Calculated properties

NbTaK2S6 (Fm-3m) | DFT-PBEsol (remark: doubtful: it includes the strain energy of another functional's geometry) | energy relative to the Pmm2 structure: -16.66 meV/atom
Ta2O5 (Pmmn) | DFT-PBE | energy relative to the Pmm2 structure: -43.33 meV/atom
wurtzite SiGe (P6_3mc) | DFT (r2SCAN) | energy relative to the Pmm2 structure: 16.19 meV/atom
Pb2ZrTiO6 (Pmm2), started as Pm | RPBE (remark: doubtful: it includes the strain energy of another functional's geometry) | energy relative to the Pmm2 structure: -0.01 meV/atom
TiZrSr2O6 (P4mm) | AM05 | energy relative to the Pmm2 structure: 3.38 meV/atom
Ba2ZrTiO6 (Pmm2), started as Pm | DFT (r2SCAN) (remark: doubtful: it includes the strain energy of another functional's geometry) | energy relative to the Pmm2 structure: -0.03 meV/atom